Formula & Space group & Functional & Bulk modulus [GPa] \\
\hline
Li3Pb & Fm-3m & PBEsol & 28 \\